DFT results

niobium diselenide in #194, Si_Se (site 2 of 2), sublattice concentration 1/32
functional: HSE06+D3(BJ)
remark: doubtful: it includes the strain energy of another functional's geometry
substitution energy: 2.81 eV

ZnAlSbTe (11-20) surface in #160, thickness t = 6.5 Å
functional: hybrid DFT (HSE06)
calculated smallest direct gap: 1.299 eV

Hf4NbC2N3 (010) surface in #8, thickness t = 4.5 Å
functional: DFT-PBEsol
calculated band gap: 0.00 eV

Ta4NbC4 (001) surface in #87, thickness t = 4.4 Å
functional: DFT (LDA)
work function: 3.59 eV

RhSn2 in I4/mcm, (101) surface, 8.5 Å film
functional: DFT (r2SCAN)
work function: 4.48 eV

Nb4VGe3 in I4/mcm
functional: hybrid DFT (HSE06)
density of states within about 0.4 eV of the Fermi level: 0.419 states/eV per atom

SnGe13 in #44, Vac_Ge^{0} (site 1 of 7), Ge-rich limit, 28-atom supercell
functional: DFT (LDA)
formation energy: 1.79 eV

two-layer pseudowollastonite (CaSiO3) in C2/c, B substituting for Si (site 1 of 2), 1 in 6
functional: DD-r²SCANH
remark: doubtful
calculated widest gap near the Fermi level: 4.910 eV

Sr2Mg4Sn3Bi in #115, Vac_Sn^{0} (5-fold site), cell size N_atoms = 30
functional: TASK
remark: doubtful
density of states within about 0.4 eV of the Fermi level: 0.242 states/eV per atom

Hf3Au5 in #123, Vac_Au^{0} (site 3 of 3), cell size N_atoms = 32
functional: DFT-PBEsol
density of states within about 0.4 eV of the Fermi level: 0.548 states/eV per atom

CsRbPtC2 in P3m1
functional: HLE17
calculated band gap: 2.07 eV

TaAlSi in #153
functional: MS-B86bl
formation energy: -0.32 eV/atom